Calculated properties

Crystal	Space group	Functional	Result
BaSe2Mo2O11	Cmc21	r2SCAN	CBM effective mass 2.17 m₀
tetragonal MnAl4	#87	PBEsol	magnetic moment 0.26 μB/atom